amorphous InGaZnO4 (cooled at 270 K/ps), O atom (bonded to 1 In, 1 Ga and 2 Zn at 1.83 to 2.50 Å), defect-free, quenched sample 7 by r²SCAN with semicore states (remark: such values missed their lab check; a learned potential made the glass) -> quadrupole coupling C_Q of ¹⁷O -3.54 MHz